{"compound": "Cs1 F6 Hg1 In1", "space_group": "Imma", "method": "r2SCAN meta-GGA", "EFG V_zz (Hg) [×10²¹ V/m²]": 22.9, "asymmetry parameter of the electric field gradient at Hg": 0.51}
{"compound": "Al4 As4 Se1 Zn1", "space_group": "R3m", "system": "holes", "method": "r²SCAN with spin–orbit coupling", "maximum PF/τ at 600 K [×10¹⁰ W/(m K² s)]": 16, "maximum PF/τ at 900 K [×10¹⁰ W/(m K² s)]": 33}
{"compound": "V5Se2S6", "space_group": "C2/m", "method": "r²SCAN with spin–orbit coupling", "orbital moment of Se with magnetisation in the [1 0 −0.41] direction [Bohr magnetons]": 0.005, "Se orbital magnetic moment (spin quantization axis along b) [Bohr magnetons]": 0.006}
{"compound": "O7 Pt2 Zn2", "space_group": "Fd-3m", "method": "r2SCAN meta-GGA", "T_Curie [K]": 150, "spin-wave stiffness coefficient [meV Å²]": 403, "exchange stiffness coefficient [pJ/m]": 2.3}
{"compound": "In0.3125Al0.4375Ga0.25N/In0.1875Ga0.8125N on ZnO(0001)", "method": "HSE06 with spin–orbit coupling", "remark": "this method failed a lab check: barrier for holes", "VBO (In0.3125Al0.4375Ga0.25N − In0.1875Ga0.8125N) [eV]": -0.202}
{"compound": "Ba1 Mg1 O2", "space_group": "P4/nmm", "system": "lithium substitutional on magnesium, in the growth that favours it most", "method": "r²SCAN with HSE06 band edges", "remark": "further charges may be stable", "formation energy with the Fermi level at midgap [eV]": -0.17}
{"compound": "B1 Ca1 N3 Sr2", "space_group": "P4/mmm", "system": "nitrogen-on-boron antisite defect", "method": "r²SCAN with HSE06 band edges", "remark": "further charges may be stable", "double acceptor level (-/2-) above E_v [eV]": 1.65, "double acceptor level (-/2-) below E_c [eV]": 0.05}
{"compound": "Ir1 La2 O6 Zn1", "space_group": "R-3", "method": "r²SCAN shifted to the HSE06 gap", "RI at 589 nm": 1.18}